Simulation summary

At the r2SCAN+U level, Fe4O3F5 (Cmcm) shows a gap slope with pressure of -5.8 meV/GPa, a computed gap slope with log volume of 0.85 eV, a computed least direct gap slope with log volume of 0.68 eV, a log moment slope with log volume of 0.12 and a hydrostatic bulk modulus of 145 GPa.

According to r2SCAN, NaBrO3 (P213) has a gap slope with pressure of -23.7 meV/GPa, a computed gap slope with log volume of 0.77 eV, a computed least direct gap slope with log volume of 0.75 eV and a hydrostatic bulk modulus of 32.6 GPa. In the lab, NaBrO3 (P213) shows a bulk modulus of 30.9 GPa (single crystal, 298 K, from single-crystal elastic constants).

According to r2SCAN, KAg2AsO4 (I-42m) has a gap slope with pressure of -31.2 meV/GPa, a computed gap slope with log volume of 1.89 eV, a computed least direct gap slope with log volume of -0.30 eV and a hydrostatic bulk modulus of 60.6 GPa.

At the r2SCAN level, KLa2NbO6 (C2/m) shows a gap slope with pressure of 2.6 meV/GPa, a computed gap slope with log volume of -0.26 eV, a computed least direct gap slope with log volume of -0.25 eV and a hydrostatic bulk modulus of 98.4 GPa.

According to r2SCAN+rVV10, chalcopyrite-ordered Ga2SbAs has a gap slope with pressure of 122 meV/GPa, a computed gap slope with log volume of -7.86 eV, a computed least direct gap slope with log volume of -7.86 eV and a hydrostatic bulk modulus of 64.4 GPa.

According to r2SCAN+U, MnSbO4 (Cmmm) has a gap slope with pressure of -32.9 meV/GPa, a computed gap slope with log volume of 4.64 eV, a computed least direct gap slope with log volume of 4.82 eV, a log moment slope with log volume of 0.22 and a hydrostatic bulk modulus of 141 GPa.

According to r2SCAN+U, CaZnMn3Si5O15 (P-1) has a gap slope with pressure of -8.7 meV/GPa, a computed gap slope with log volume of 0.95 eV, a computed least direct gap slope with log volume of 1.08 eV, a log moment slope with log volume of 0.05 and a hydrostatic bulk modulus of 109 GPa.

At the r2SCAN level, YMg2Cr3S8 (R-3m) shows a gap slope with pressure of -1.3 meV/GPa, a computed gap slope with log volume of 0.10 eV, a computed least direct gap slope with log volume of 0.14 eV, a log moment slope with log volume of 0.37 and a hydrostatic bulk modulus of 77.7 GPa.

At the r2SCAN+U+rVV10 level, NiOF3 (P-1) shows a gap slope with pressure of -8.4 meV/GPa, a computed gap slope with log volume of 0.19 eV, a computed least direct gap slope with log volume of 0.49 eV, a log moment slope with log volume of 0.18 and a hydrostatic bulk modulus of 23.0 GPa.

According to r2SCAN+rVV10, CrS2 (R3m) has a gap slope with pressure of -26.9 meV/GPa, a computed gap slope with log volume of 0.88 eV, a computed least direct gap slope with log volume of -0.10 eV, a log moment slope with log volume of 1.11 and a hydrostatic bulk modulus of 32.6 GPa.

According to r2SCAN+rVV10, LaAgTeSe (R-3m) has a gap slope with pressure of -11.4 meV/GPa, a computed gap slope with log volume of 0.61 eV, a computed least direct gap slope with log volume of 0.13 eV and a hydrostatic bulk modulus of 53.4 GPa.

According to r2SCAN+rVV10, Ba2AgSb (Fm-3m) has a gap slope with pressure of -23.5 meV/GPa, a computed gap slope with log volume of 0.78 eV, a computed least direct gap slope with log volume of 0.90 eV and a hydrostatic bulk modulus of 33.0 GPa.